DFT results

Q: What does r2SCAN give for Li2ThPt2 (R-3m)?
A: The net moment is 0.00 μB/atom.

Task: estimate the r2SCAN+U result for Cu(ClO₃)₂ (P2₁, no. 4).
Answer: shear modulus 12 GPa and Young's modulus 31 GPa

Task: estimate the r2SCAN result for Sc₆GeSe₅ (Pmmm, no. 47).
Answer: energy of formation -1.70 eV/atom

Q: What does r2SCAN+rVV10 give for sulvanite-type Cu₃NbTe₄?
A: The lattice thermal conductivity along a at 300 K by the Boltzmann equation in r2SCAN is 5.68 W/(m K), the lattice thermal conductivity along b at 300 K by the Boltzmann equation in r2SCAN is 5.68 W/(m K), the lattice thermal conductivity along c at 300 K by the Boltzmann equation in r2SCAN is 5.68 W/(m K), the free path beyond which half of the heat is carried at 300 K by the Boltzmann equation in r2SCAN is 85.7 nm, the mean lattice thermal conductivity with one isotope of each element at 300 K by the Boltzmann equation in r2SCAN is 5.78 W/(m K) and the share of the heat-carrying phonons' scattering that is by four-phonon collisions at 300 K by the Boltzmann equation in r2SCAN is 8.7 %.